Simulation summary

[r²SCAN ΔSCF on r²SCAN+rVV10 geometries] Ru(0001), with a quarter layer of O in hcp hollows (2×2), Cl atom (bonded to Si; one of 2 alike) of intact adsorbed SiMeCl3, coverage 0.99 per nm² (remark: not checked against measurements; at best metastable, as a reacted form is lower): initial-state part of the Cl 2p3/2 shift (relative to Cl bonded to Si in gaseous SiMeCl3, after adding the adsorbate-free surface's work function) = 0.77 eV